Calculated properties

According to HSE, Cr4Hf2MoTa (Pmmm) has a density of electronic states g(E) within roughly 0.2 eV on either side of the Fermi level of 0.769 states/eV per atom. According to r²SCAN, C2Si3 (Imma) (at 1.5 GPa) (remark: doubtful) has a density of electronic states g(E) within roughly 0.2 eV on either side of the Fermi level of 0.172 states/eV per atom. At the rev-vdW-DF2 level, BBi2Ni6 (Fm-3m) shows a density of electronic states g(E) within roughly 0.2 eV on either side of the Fermi level of 0.919 states/eV per atom. According to HSE, CuGe2MnSr (I-4m2) (+2% uniaxial strain along [001]) has a density of electronic states g(E) within roughly 0.2 eV on either side of the Fermi level of 0.232 states/eV per atom, a spin polarization ratio near the Fermi energy of 21.40 % and a largest on-site spin moment of 4.280 μ_B. At the LDA level, CFe2SnW (P4/mmm) (+1% biaxial strain in the (001) plane) shows a density of electronic states g(E) within roughly 0.2 eV on either side of the Fermi level of 0.820 states/eV per atom, a spin polarization ratio near the Fermi energy of -26.30 %, a largest on-site spin moment of 1.486 μ_B, an orbital moment of the most magnetic element of 0.075 μ_B, a strain-induced change in total energy of 1.968 meV per atom and a mean in-plane stress σ∥ (positive = tensile) of 3.610 GPa. At the LDA+SOC level, β-In2Se3 (R-3m) shows a density of electronic states g(E) within roughly 0.2 eV on either side of the Fermi level of 0.166 states/eV per atom. At the r²SCAN level, OV6 (P-31m) (on the lattice of Fe6O) shows a density of electronic states g(E) within roughly 0.2 eV on either side of the Fermi level of 1.278 states/eV per atom. According to GGA-PBEsol, rock-salt YSe (Fm-3m) (-1.6% uniaxial strain along [001]) has a density of electronic states g(E) within roughly 0.2 eV on either side of the Fermi level of 0.476 states/eV per atom, an average Fermi velocity of 8.626 10⁵ m/s, a strain-induced change in total energy of 4.185 meV per atom and an applied uniaxial stress (σ > 0 for tension) of -3.662 GPa.